beta-DyAl$_{3}$ / DFT (r2SCAN) / ρ × λ (worst axis) 23.1 ×10⁻¹⁶ Ω m²
Ca2Ir2In (Immm) / DFT (r2SCAN) / shear modulus 39.8 GPa / E 104 GPa / Poisson ratio (ν) 0.31 / density 8.75 g/cm³ / bulk modulus B 85.7 GPa / A^U 0.69